{"formula": "La6InAl3Se14", "sg": "P3, no. 143", "xc": "r2SCAN", "cell volume per atom [Å^3/atom]": 26.8}
{"formula": "Cs3Pb4CuF12", "sg": "P2/m, no. 10", "case": "(001) slab", "xc": "HSE06, as a correction to r2SCAN", "remark": "from the mean of two faces 1.2 eV apart; a learned potential puts a cut that couldn't be used 0.08 J/m² lower", "ionisation energy calculated with HSE06 [eV]": 5.19, "HSE06 electron affinity [eV]": 1.03}